Simulation summary

According to DFT-HSE06, Hf$_{\mathrm{Sc}}$ (3-fold site) in Sc$_3$P (space group Pnma) (1 out of 24) has a substitution energy of 0.3 eV.

At the MACE-MPA-0 (machine-learned potential) level, As$_{\mathrm{Sn}}$ in chalcopyrite SnCdP$_2$ (space group I-42d) (1 out of 8) shows a substitution energy of 0.8 eV.

At the rev-vdW-DF2 level, Ga$_{\mathrm{Sb}}$ in A15 V$_3$Sb (1 out of 8) (remark: doubtful: it includes the strain energy of another functional's geometry) shows a substitution energy of -0.1 eV.

At the DFT-PBEsol level, Ge$_{\mathrm{Si}}$ in AlLa$_2$Si (space group Pmc2$_1$) (1 out of 8) shows a substitution energy of -0.3 eV.

At the r2SCAN+D3(BJ) level, Te$_{\mathrm{Cl}}$ (site 2 of 3) in TiN$_3$Cl$_3$ (space group P-1) (1 out of 12) shows a substitution energy of 3.0 eV.

At the DFT-HSE06 level, As substituting for S (site 2 of 4) in Ag2ZnSiS4 (space group Pc) (1 in 16) (remark: doubtful: it includes the strain energy of another functional's geometry) shows a substitution energy of 2.0 eV.

According to DFT-HSE06, C$_{\mathrm{Si}}$ in ZnCu$_2$SiSe$_4$ (space group Pmn2$_1$) (1 out of 4) (remark: doubtful: it includes the strain energy of another functional's geometry) has a substitution energy of 4.3 eV.

According to r2SCAN+D3(BJ)-ATM, Ta$_{\mathrm{Mo}}$ in scheelite-type MoSrO$_4$ (1 out of 4) has a substitution energy of 0.2 eV.

According to DFT-HSE06, P$_{\mathrm{O}}$ (3-fold site) in ordered Hf$_{0.75}$Ti$_{0.25}$O$_2$ (space group P-43m) (1 out of 16) (remark: doubtful: it includes the strain energy of another functional's geometry) has a substitution energy of 8.6 eV.

According to r2SCAN+rVV10, Mn$_{\mathrm{Hg}}$ in montroydite (HgO) (space group Pnma) (1 out of 16) (remark: doubtful) has a substitution energy of -2.6 eV.

According to DFT-HSE06, Zr$_{\mathrm{Ta}}$ (next to 7 Mo and 7 Ta) in Mo$_2$Ta$_3$ (space group R-3m) (1 out of 21) (remark: doubtful: it includes the strain energy of another functional's geometry) has a substitution energy of 0.8 eV.

According to DFT-PBEsol, Zr$_{\mathrm{Ti}}$ in TiCdK$_2$O$_4$ (space group I-4) (1 out of 4) has a substitution energy of 0.0 eV.